Computed values

Calculations on a V_O-Sn_Hf pair in monoclinic HfO2 [P21/c, No. 14] (on O bonded to 3 Hf at 2.08 Å on average, magnetization 1 μB per cell at charge -1 and 0 μB per cell at charge -2) with HISS (remark: the host also self-traps holes; such values missed their lab check) yield a vertical emission energy for recombination of a valence band hole with the defect in charge state -2 of 4.97 eV and an optical ionization energy (vertical) for hole detrapping from charge -1 of 6.57 eV.